DFT results

* Ba4PtO6 in R-3c, (10-11) surface, ending in O over 2 Ba and, on the other side, ending in Ba over O: r2SCAN averaged surface energy E$_{surf}$ 1.00 J m-2, onset of empty surface states below the bulk CB edge 1.27 eV, mean tensile surface stress τ (in-plane average) 0.7 N/m
* (101) LuNi$_{2}$Si$_{2}$ surface in I4/mmm, #139, top layer Ni, then Si and, on the other side, top layer Lu, then Ni: r2SCAN averaged surface energy E$_{surf}$ 2.05 J m-2, mean tensile surface stress τ (in-plane average) 0.6 N/m
* YNi4Al8 in I4/mmm, (101) surface, ending in Al over Ni2Al2 and, on the other side, ending in Al over YNi2Al2: r2SCAN averaged surface energy E$_{surf}$ 1.78 J m-2, mean tensile surface stress τ (in-plane average) 1.2 N/m
* (210) ordered Mg$_{0.25}$Hg$_{0.75}$Se surface in P-43m, #215, top layer half a plane of Hg, then half a plane of Se, Mg (out of MgHg) and 2 Se and, on the other side, top layer Hg (out of MgHg), then half a plane of Se, half a plane of Hg and 2 Se: r²SCAN+rVV10 averaged surface energy E$_{surf}$ 0.35 J m-2, mean tensile surface stress τ (in-plane average) 0.2 N/m
* (0001) Hf$_{5}$NSi$_{3}$ surface in P6$_{3}$/mcm, #193, top layer Hf$_{3}$Si$_{3}$, then Hf$_{2}$N and, on the other side, top layer Hf$_{2}$N, then Hf$_{3}$Si$_{3}$: r2SCAN averaged surface energy E$_{surf}$ 2.23 J m-2, mean tensile surface stress τ (in-plane average) 1.2 N/m
* (100) Rh$_{3}$Te$_{4}$ surface in C2/m, #12, top layer Rh, then Te and, on the other side, top layer Te, then Te and Rh: r2SCAN averaged surface energy E$_{surf}$ 0.64 J m-2, mean tensile surface stress τ (in-plane average) 0.7 N/m
* (100) Ir$_{7}$Sc$_{4}$Si$_{6}$ surface in Im-3m, #229, top layer Sc$_{4}$Ir$_{2}$, then Si and, on the other side, top layer Si, then Ir$_{5}$Si$_{4}$: r2SCAN averaged surface energy E$_{surf}$ 2.28 J m-2, mean tensile surface stress τ (in-plane average) 2.7 N/m
* Sb17S27 in P1, (001) surface, ending in 2 S (out of 3 S) over 3 Sb and, on the other side, ending in S (out of 3 S) over Sb: r²SCAN+rVV10 averaged surface energy E$_{surf}$ 0.28 J m-2, mean tensile surface stress τ (in-plane average) -0.1 N/m
* La2Pd3AuSn2 in P3m1, (0001) surface, ending in Au over La and, on the other side, ending in Sn over Pd: r2SCAN averaged surface energy E$_{surf}$ 0.99 J m-2, mean tensile surface stress τ (in-plane average) 1.0 N/m
* (0001) CN$_{2}$Ta$_{6}$ surface in P-31m, #162, top layer 3 Ta, then C and, on the other side, top layer 2 N, then 3 Ta: r2SCAN averaged surface energy E$_{surf}$ 3.02 J m-2, mean tensile surface stress τ (in-plane average) 0.1 N/m
* (001) AuMg$_{4}$Pt$_{3}$ surface in P4/mmm, #123, top layer Mg, then Pt, Mg, Pt, Mg and Pt and, on the other side, top layer Au, then Mg: r2SCAN averaged surface energy E$_{surf}$ 1.18 J m-2, mean tensile surface stress τ (in-plane average) 1.7 N/m
* Ba2MgBiSb in Cmc21, (021) surface, ending in half a plane of Ba over half a plane of BaSb and BaBi and, on the other side, ending in half a plane of BaSb over half a plane of Ba and Sb: r²SCAN+rVV10 averaged surface energy E$_{surf}$ 0.69 J m-2, mean tensile surface stress τ (in-plane average) 0.0 N/m
* (100) AlPt$_{4}$Si$_{3}$ surface in Pm, #6, top layer Si, then 2 Pt and, on the other side, top layer Si, then 2 Pt, Si and Al: r2SCAN averaged surface energy E$_{surf}$ 1.88 J m-2, mean tensile surface stress τ (in-plane average) 2.8 N/m
* CaAuIn in Pnma, (100) surface, ending in Ca over Ca and, on the other side, ending in In over Au: r2SCAN averaged surface energy E$_{surf}$ 0.92 J m-2, mean tensile surface stress τ (in-plane average) 0.1 N/m
* (101) ThCr2Si2-type Pd$_{2}$Sb$_{2}$Sr surface in I4/mmm, #139, top layer Sr, then Pd and, on the other side, top layer Pd, then Sb: r2SCAN averaged surface energy E$_{surf}$ 0.77 J m-2, mean tensile surface stress τ (in-plane average) 0.7 N/m
* ThRhGa in P-62m, (11-21) surface, ending in 2 Rh over 2 Th and, on the other side, ending in Ga over Rh: r2SCAN averaged surface energy E$_{surf}$ 1.32 J m-2, mean tensile surface stress τ (in-plane average) 1.8 N/m
* (110) Cu$_{2}$O$_{8}$Sr$_{5}$ surface in I4/mmm, #139, top layer half a plane of Sr, then 4 O: r2SCAN (remark: The ionisation energy lies outside the usual range, so it may be wrong) averaged surface energy E$_{surf}$ 1.23 J m-2, onset of empty surface states below the bulk CB edge 0.68 eV, mean tensile surface stress τ (in-plane average) -1.2 N/m
* (111) half-Heusler MnNiSb surface, top layer Sb, then Ni and, on the other side, top layer Mn, then Ni: r2SCAN averaged surface energy E$_{surf}$ 1.38 J m-2, mean tensile surface stress τ (in-plane average) 0.0 N/m
* (001) CoGa$_{5}$U surface in P4/mmm, #123, top layer UGa, then 2 Ga and, on the other side, top layer 2 Ga, then Co: r2SCAN averaged surface energy E$_{surf}$ 1.41 J m-2, mean tensile surface stress τ (in-plane average) 1.3 N/m
* (100) Nb$_{6}$PdRh surface in Pm-3, #200, top layer Nb, then Nb$_{2}$Rh and, on the other side, top layer Nb$_{2}$Pd, then Nb: r2SCAN averaged surface energy E$_{surf}$ 2.54 J m-2, mean tensile surface stress τ (in-plane average) 2.9 N/m
* (110) GeO$_{4}$V surface in Cmmm, #65, top layer O, then Ge and, on the other side, top layer O, then V: r²SCAN+U averaged surface energy E$_{surf}$ 1.18 J m-2, energy of occupied surface states above the valence band maximum 0.35 eV, mean tensile surface stress τ (in-plane average) 1.8 N/m
* (001) Ca$_{2}$MnNbO$_{6}$ surface in P2$_{1}$/c, #14, top layer Ca$_{2}$O$_{2}$, then 2 O and, on the other side, top layer 2 O, then MnNb: r2SCAN averaged surface energy E$_{surf}$ 1.22 J m-2, mean tensile surface stress τ (in-plane average) 2.4 N/m
* (013) RuSe$_{4}$Ta surface in Pmn2$_{1}$, #31, top layer Se, then Se, TaSe$_{2}$ (out of Ta$_{2}$Se$_{2}$), Se, RuSe, Ta, Se and Ru$_{2}$Se and, on the other side, top layer Se, then Se, Se, Ta (out of Ta$_{2}$Se$_{2}$), Se, Ru, Se, TaSe and Se: r²SCAN+rVV10 averaged surface energy E$_{surf}$ 0.34 J m-2, mean tensile surface stress τ (in-plane average) 0.3 N/m
* (010) Co$_{5}$Ga surface in C2/m, #12, top layer 2 Co, then 2 Co and, on the other side, top layer CoGa, then 2 Co: r2SCAN averaged surface energy E$_{surf}$ 2.19 J m-2, mean tensile surface stress τ (in-plane average) 1.9 N/m